Computed values

rhombohedral Ge2AlTaO6 (R-3), R-3 order with 100% unlike pairs by hybrid DFT (HSE06) (remark: doubtful: it includes the strain energy of another functional's geometry) → heat of formation -2.25 eV atom⁻¹
orthorhombic Mo4Ir2PtAg (Pmm2) by DFT (PBEsol) → heat of formation -0.14 eV atom⁻¹
pyrochlore Ca2Ta2O7 by vdW-DF2 → heat of formation -3.46 eV atom⁻¹
cubic Ca2AlNbO6 (Fm-3m) by DFT-LDA → heat of formation -3.36 eV atom⁻¹